1. Bi1 La1 Si1 in Cmcm: r²SCAN+rVV10 C44 9.6 GPa, C55 52.8 GPa, C66 4.7 GPa
2. NiIr6Ga5 in Immm: r2SCAN meta-GGA C44 102 GPa, C55 73.2 GPa, C66 109 GPa
3. P1 Sc3 Se2 in C2/m: r2SCAN meta-GGA C44 70.0 GPa, C55 69.9 GPa, C66 58.8 GPa, C15 -17.1 GPa, C25 18.3 GPa, C35 0.7 GPa
4. Ti3Ta3Pt2 in Pmm2: r2SCAN meta-GGA C44 91.1 GPa, C55 89.1 GPa, C66 90.0 GPa
5. LaAgGa in C2/m: r2SCAN meta-GGA C11 91.3 GPa, C12 52.0 GPa, C13 33.3 GPa, C22 134 GPa, C23 41.3 GPa, C33 106 GPa
6. Ag2 S2 Se1 Te1 in Cc: r2SCAN meta-GGA C11 53.3 GPa, C12 26.1 GPa, C13 15.3 GPa, C22 65.8 GPa, C23 22.5 GPa, C33 37.5 GPa
7. La8SiSb5 in I-4: r²SCAN+rVV10 C16 1.1 GPa
8. B4 Cr2 Mn1 Mo3 in Amm2: r2SCAN meta-GGA C11 498 GPa, C12 172 GPa, C13 148 GPa, C22 542 GPa, C23 146 GPa, C33 478 GPa
9. SrGe2O5 in C2/c: r2SCAN meta-GGA (remark: elastically unstable) C44 -13.0 GPa, C55 80.3 GPa, C66 54.8 GPa, C15 42.8 GPa, C25 3.5 GPa, C35 -12.8 GPa
10. C12H14Cl2N2Sn in P21/c: r²SCAN+rVV10 C11 26.3 GPa, C12 29.4 GPa, C13 10.3 GPa, C22 74.2 GPa, C23 7.7 GPa, C33 14.7 GPa
11. CaNiGa4 in Cmcm: r2SCAN meta-GGA C11 150 GPa, C12 33.7 GPa, C13 63.4 GPa, C22 142 GPa, C23 45.2 GPa, C33 116 GPa
12. Ag2 F6 Sn1 in P21/c: r2SCAN meta-GGA C11 28.3 GPa, C12 20.2 GPa, C13 14.8 GPa, C22 26.0 GPa, C23 16.7 GPa, C33 20.8 GPa
13. B1 Mn1 W1 in Pnma: r2SCAN meta-GGA C11 564 GPa, C12 241 GPa, C13 143 GPa, C22 489 GPa, C23 186 GPa, C33 574 GPa
14. Fe1 Ga1 Ir1 in P-62m: r2SCAN meta-GGA C11 332 GPa, C12 196 GPa, C13 100 GPa, C33 285 GPa, C44 54.1 GPa
15. CaZnO2 in Pnma: r2SCAN meta-GGA C11 182 GPa, C12 57.5 GPa, C13 30.0 GPa, C22 255 GPa, C23 74.5 GPa, C33 242 GPa
16. F3 Li1 Pb1 in R3c: r2SCAN meta-GGA C11 87.6 GPa, C12 30.1 GPa, C13 19.4 GPa, C33 69.2 GPa, C44 23.9 GPa, C14 7.2 GPa